Calculated properties

1. single Cu adatom on a pseudomorphic two-layer Co film on Cu(111): RPBE (remark: not checked against measurements; the added element's arrangement is assumed) surface migration energy by the hopping mechanism, easiest direction 0.076 eV